Simulation summary

With r²SCAN+U, we obtain for Li2Mn5F12 (C2/m) a mean atomic volume of 11.3 Å³ per atom.
Calculations on Cu8Ga7RhO16 (P1) with DFT (r2SCAN) yield a mean atomic volume of 11.8 Å³ per atom.